DFT results

We ran BEEF-vdW on Hg<sub>2</sub>Cd<sub>3</sub>Se<sub>2</sub>Te<sub>3</sub> (R3m, No. 160) and found that its volume per atom is 35 Å³/atom.
We ran r2SCAN on Sr3SnO4 (Amm2) and found that its volume per atom is 17 Å³/atom.
When LiAgGa2Te4 (I-4) (+1.2% uniaxial strain along [110]) is calculated with PET-OMat-S (machine-learned potential), the volume per atom is 31 Å³/atom.
When W<sub>3</sub>Ti<sub>5</sub> (P4/mmm, No. 123) is calculated with HSE12, the volume per atom is 17 Å³/atom.
We ran HSE06 on BaPdCdGa (R3m) (-1% uniaxial strain along [0001]) and found that its volume per atom is 27 Å³/atom.
We ran BEEF-vdW on Nb<sub>2</sub>AsP (Cm, No. 8) and found that its volume per atom is 17 Å³/atom.
When NiTi<sub>2</sub>Si (P4/mmm, No. 123) is calculated with HISS, the volume per atom is 13 Å³/atom.
When NbPbP<sub>2</sub>O<sub>8</sub> (C2/m, No. 12) is calculated with r2SCAN, the volume per atom is 14 Å³/atom.